First-principles data

Crystal  System  Method  Remark  Electric quadrupole coupling constant C_Q of the O-17 nucleus [MHz]
a-InGaZnO<sub>4</sub> (cooling rate 3 K/ps)  O atom (bonded to 3 In and 1 Ga at 1.81 to 2.49 Å), melt-quench model no. 1, without defects  HSE06 on r2SCAN geometries  such values missed their lab check; a learned potential made the glass; the sign means little, as η is near 1  3.21